Q: What does r2SCAN give for Ni2RuSi3 in #123 (cell parameters taken from RuNi2Ga3)?
A: The mean distance to the nearest neighbour is 2.519 Å and the mean distance from the Si site to its 14 nearest neighbours is 2.704 Å.

Q: What does r2SCAN give for AlNTi2 MAX phase (+1.12% shear deformation between [0001] and [11-20])?
A: The mean distance to the nearest neighbour is 2.255 Å, the shortest distance from N to its first shell of neighbours is 2.071 Å and the longest distance from N to its first shell of neighbours is 2.082 Å.

Task: estimate the r2SCAN result for Ag2F6KRh in #148 (cell parameters taken from RbAg2RhF6).
Answer: mean distance to the nearest neighbour 2.144 Å and mean distance from the K site to its 6 nearest neighbours 2.678 Å

Task: estimate the PBEsol result for Ag2Br6CdSn in #146 (cell parameters taken from Na2CdSnBr6).
Answer: mean distance to the nearest neighbour 2.835 Å and mean distance from the Ag site to its 6 nearest neighbours 2.916 Å

Q: What does r2SCAN give for AlGa2P3 in #119 (+1.5% equibiaxial strain in (001), other strain components zero)?
A: The mean distance to the nearest neighbour is 2.385 Å, the shortest distance from P to its first shell of neighbours is 2.385 Å and the longest distance from P to its first shell of neighbours is 2.389 Å.

Task: estimate the r2SCAN result for CoTi3 in #71 (+4.5% shear deformation between [100] and [001]).
Answer: mean distance to the nearest neighbour 2.507 Å, shortest distance from Ti to its first shell of neighbours 2.453 Å and longest distance from Ti to its first shell of neighbours 3.249 Å

Task: estimate the r2SCAN result for Hg2S4SeZn3 in #160 (cell parameters taken from Cd2Zn3S4Se).
Answer: mean distance to the nearest neighbour 2.386 Å and mean distance from the Hg site to its 4 nearest neighbours 2.536 Å

Q: What does r2SCAN give for AgCuGeHgS4 in #82 (cell parameters taken from AgCuHgSnS4)?
A: The mean distance to the nearest neighbour is 2.377 Å and the mean distance from the Ge site to its 4 nearest neighbours is 2.283 Å.

Task: estimate the r²SCAN+D3(BJ) result for rhombohedral Sb2Te3 (+3.6% shear deformation between [1-100] and [11-20]).
Answer: mean distance to the nearest neighbour 3.013 Å, shortest distance from Sb to its first shell of neighbours 2.978 Å and longest distance from Sb to its first shell of neighbours 3.170 Å

Task: estimate the r2SCAN result for Ge2PbSi5 in #8 (cell parameters taken from Sn2PbSi5).
Answer: mean distance to the nearest neighbour 2.486 Å and mean distance from the Ge site to its 4 nearest neighbours 2.562 Å

Task: estimate the r2SCAN result for In2O3 in Pbcn (+4.5% biaxial strain in the (001) plane, other dimensions held).
Answer: mean distance to the nearest neighbour 2.194 Å, shortest distance from O to its first shell of neighbours 2.170 Å and longest distance from O to its first shell of neighbours 2.395 Å

Task: estimate the r2SCAN result for AlCdGaSc in #47 (cell parameters taken from ScZnGaAl).
Answer: mean distance to the nearest neighbour 2.844 Å and mean distance from the Cd site to its 12 nearest neighbours 2.861 Å

Task: estimate the HSE06 result for F6Rb2Ti in #225 (cell parameters taken from Cs2TiF6).
Answer: mean distance to the nearest neighbour 2.183 Å and mean distance from the Rb site to its 12 nearest neighbours 3.264 Å

Task: estimate the r2SCAN result for Ba3Hf2SnO9 in P-3m1 (on the lattice of Ba3Ti2SnO9).
Answer: mean distance to the nearest neighbour 2.183 Å and mean distance from the Hf site to its 6 nearest neighbours 2.026 Å

Task: estimate the r2SCAN result for MgIn3 in I4/mmm (on the lattice of TiIn3).
Answer: mean distance to the nearest neighbour 2.960 Å and mean distance from the Mg site to its 12 nearest neighbours 3.109 Å

Q: What does r2SCAN give for AlInO6Y2 in #14 (cell parameters taken from Sc2AlInO6)?
A: The mean distance to the nearest neighbour is 1.943 Å and the mean distance from the Y site to its 6 nearest neighbours is 2.283 Å.

Q: What does r2SCAN give for V3Cr2W7 in Immm (+3.6% biaxial strain in the (100) plane, other dimensions held)?
A: The mean distance to the nearest neighbour is 2.683 Å, the shortest distance from Cr to its first shell of neighbours is 2.679 Å and the longest distance from Cr to its first shell of neighbours is 2.736 Å.

Task: estimate the r2SCAN result for Li3O4Ta in #121 (cell parameters taken from Li3VO4).
Answer: mean distance to the nearest neighbour 1.872 Å and mean distance from the Ta site to its 4 nearest neighbours 1.847 Å

Task: estimate the r2SCAN result for GeIr in #198 (cell parameters taken from CoGe).
Answer: mean distance to the nearest neighbour 2.423 Å and mean distance from the Ir site to its 13 nearest neighbours 2.631 Å

Q: What does r2SCAN give for BaHfO8V2 in #164 (+2% equibiaxial strain in (10-10), other strain components zero)?
A: The mean distance to the nearest neighbour is 1.830 Å, the shortest distance from Ba to its first shell of neighbours is 2.903 Å and the longest distance from Ba to its first shell of neighbours is 2.931 Å.

Task: estimate the r²SCAN+D3(BJ) result for PtS2 in P63mc (+1.6% biaxial strain in the (0001) plane, other dimensions held).
Answer: mean distance to the nearest neighbour 2.399 Å, shortest distance from S to its first shell of neighbours 2.398 Å and longest distance from S to its first shell of neighbours 2.400 Å

Q: What does r2SCAN give for PdAuPtSn2 in P3m1 (on the lattice of PdAuNiSn2)?
A: The mean distance to the nearest neighbour is 2.643 Å and the mean distance from the Pt site to its 11 nearest neighbours is 2.828 Å.

Task: estimate the PBEsol result for CuNbZn in #63 (cell parameters taken from NbIrZn).
Answer: mean distance to the nearest neighbour 2.604 Å and mean distance from the Cu site to its 9 nearest neighbours 2.655 Å

Q: What does r²SCAN+D3(BJ) give for Se8Sn3Te in #166 (+0.75% shear deformation between [11-20] and [0001])?
A: The mean distance to the nearest neighbour is 2.723 Å, the shortest distance from Sn to its first shell of neighbours is 2.714 Å and the longest distance from Sn to its first shell of neighbours is 2.719 Å.

Q: What does PBEsol give for calcite-type GaBO3 in R-3c (+1.6% uniaxial strain along [0001], other dimensions held)?
A: The mean distance to the nearest neighbour is 1.509 Å, the shortest distance from O to its first shell of neighbours is 1.384 Å and the longest distance from O to its first shell of neighbours is 1.384 Å.

Task: estimate the PBEsol result for CScTeY in #186 (cell parameters taken from YScCSe).
Answer: mean distance to the nearest neighbour 2.483 Å and mean distance from the Te site to its 6 nearest neighbours 2.874 Å

Task: estimate the r2SCAN result for TiO2 in C2/m (on the lattice of ZrO2).
Answer: mean distance to the nearest neighbour 1.917 Å and mean distance from the Ti site to its 6 nearest neighbours 2.086 Å

Q: What does r²SCAN+D3(BJ) give for As2Se3 in #12 (uniaxial strain ∥ [100]: +3%, transverse dimensions constant)?
A: The mean distance to the nearest neighbour is 2.475 Å, the shortest distance from As to its first shell of neighbours is 2.417 Å and the longest distance from As to its first shell of neighbours is 2.882 Å.

Task: estimate the r2SCAN result for Ge5Si in #156 (uniaxial strain ∥ [0001]: +1.6%, transverse dimensions constant).
Answer: mean distance to the nearest neighbour 2.440 Å, shortest distance from Ge to its first shell of neighbours 2.425 Å and longest distance from Ge to its first shell of neighbours 2.489 Å

Task: estimate the r2SCAN result for ZrHgTe2 in R-3m (on the lattice of ZrHgSe2).
Answer: mean distance to the nearest neighbour 3.027 Å and mean distance from the Te site to its 3 nearest neighbours 2.870 Å

Q: What does r2SCAN give for N2Nb4SSn in #187 (cell parameters taken from Nb4B2SnS)?
A: The mean distance to the nearest neighbour is 2.361 Å and the mean distance from the N site to its 6 nearest neighbours is 2.192 Å.

Task: estimate the r2SCAN result for Al2NiTi in #63 (cell parameters taken from ScNiAl2).
Answer: mean distance to the nearest neighbour 2.476 Å and mean distance from the Ti site to its 13 nearest neighbours 2.979 Å